A Ga atom (bonded to 5 O at 1.85 to 2.07 Å) in amorphous InGaZnO₄ (a-InGaZnO₄) (quenched structure 2, no defects) was studied in r2SCAN with semicore states (remark: such values missed their lab check; a learned potential made the glass; the sign means little, as η is near 1), where its ⁷¹Ga quadrupolar coupling constant C_Q equals -24.2 MHz.